reaction cyclo[C(CH3)CH2CH2CHCH]* → MeCpH* + H* on Sc/Si-terminated ScSi(010) (axes c < a < b), MeCpH: 1-methylcyclopentadiene
functional: harmonic transition-state theory on r²SCAN+rVV10//rev-vdW-DF2
remark: the same calculation in rev-vdW-DF2 missed its lab check on barriers; the program warned about an electronic state; the barrier may be too low, as DFT didn't follow the whole path
log10 of the rate constant of the forward reaction in s⁻¹ at 200 °C: 4.8
log10 of the rate constant of the forward reaction in s⁻¹ at 300 °C: 6.2
log10 of the rate constant of the forward reaction in s⁻¹ at 400 °C: 7.1

reaction Mo(CH2CCH2)Cp(CO)2* → MoCp(CO)2* + CH2CCH2* on Mo(321)
functional: harmonic transition-state theory on optB88-vdW//rev-vdW-DF2
remark: the same calculation in rev-vdW-DF2 missed its lab check on barriers; the barrier may be too low, as DFT didn't follow the whole path
log10 of the rate constant of the forward reaction in s⁻¹ at 200 °C: 2.6
log10 of the rate constant of the forward reaction in s⁻¹ at 300 °C: 4.6
log10 of the rate constant of the forward reaction in s⁻¹ at 400 °C: 6.0
log10 of the reverse reaction rate per site in s⁻¹ at unit coverages and 300 °C: -2.4

dissociation of adsorbed NCCN into 2 adsorbed CN on Rh(211)
functional: harmonic transition-state theory on optB88-vdW//rev-vdW-DF2
remark: the same calculation in rev-vdW-DF2 missed its lab check on barriers
log10 of the rate constant of the forward reaction in s⁻¹ at 200 °C: 10.4
log10 of the rate constant of the forward reaction in s⁻¹ at 300 °C: 10.8
log10 of the rate constant of the forward reaction in s⁻¹ at 400 °C: 11.1
log10 of the reverse reaction rate per site in s⁻¹ at unit coverages and 300 °C: -5.1

SiH₃Br(ads) → SiH₃(ads) + Br(ads) on Si-terminated tetragonal MoSi₂(112)
functional: harmonic transition-state theory on optB88-vdW//rev-vdW-DF2
remark: the same calculation in rev-vdW-DF2 missed its lab check on barriers
log10 of the rate constant of the forward reaction in s⁻¹ at 200 °C: 8.7
log10 of the rate constant of the forward reaction in s⁻¹ at 300 °C: 9.3
log10 of the rate constant of the forward reaction in s⁻¹ at 400 °C: 9.6
log10 of the reverse reaction rate per site in s⁻¹ at unit coverages and 300 °C: -1.6
log₁₀ of the surface reaction probability per collision from the gas phase at 300 °C: -2.4

CH₃C(C)NCHC* + O* → CH₂C(C)NCHC* + OH* step on the (111) surface of Ni
functional: harmonic transition-state theory on RPBE//rev-vdW-DF2
log10 of the forward rate coefficient in s⁻¹ per surface site at 200 °C, for unit coverages of the reactants: -1.8
log10 of the forward rate coefficient in s⁻¹ per surface site at 300 °C, for unit coverages of the reactants: 0.6
log10 of the forward rate coefficient in s⁻¹ per surface site at 400 °C, for unit coverages of the reactants: 2.3
log10 of the reverse reaction rate per site in s⁻¹ at unit coverages and 300 °C: 12.2

reaction IrO(MeCp)* → Ir(MeCp)* + O* on Ir(211)
functional: harmonic transition-state theory on RPBE//rev-vdW-DF2
log10 of the rate constant of the forward reaction in s⁻¹ at 200 °C: 8.5
log10 of the rate constant of the forward reaction in s⁻¹ at 300 °C: 9.3
log10 of the rate constant of the forward reaction in s⁻¹ at 400 °C: 9.8
log10 of the reverse reaction rate per site in s⁻¹ at unit coverages and 300 °C: -1.7

elementary step CH₃O* → HCHO* + H* at the Al/Ir-terminated (110) surface of IrAl
functional: harmonic transition-state theory on optB88-vdW//rev-vdW-DF2
remark: the same calculation in rev-vdW-DF2 missed its lab check on barriers
log10 of the rate constant of the forward reaction in s⁻¹ at 200 °C: 2.2
log10 of the rate constant of the forward reaction in s⁻¹ at 300 °C: 4.0
log10 of the rate constant of the forward reaction in s⁻¹ at 400 °C: 5.2
log10 of the reverse reaction rate per site in s⁻¹ at unit coverages and 300 °C: 4.6

cyclo[C(C)CHCHCHCH](ads) + O(ads) → cyclo[C(C)CCHCHCH](ads) + OH(ads) on Ru(0001)
functional: harmonic transition-state theory on rev-vdW-DF2
remark: this method missed its lab check on barriers
log10 of the forward rate coefficient in s⁻¹ per surface site at 200 °C, for unit coverages of the reactants: -4.7
log10 of the forward rate coefficient in s⁻¹ per surface site at 300 °C, for unit coverages of the reactants: -1.5
log10 of the forward rate coefficient in s⁻¹ per surface site at 400 °C, for unit coverages of the reactants: 0.7
log10 of the reverse reaction rate per site in s⁻¹ at unit coverages and 300 °C: 6.4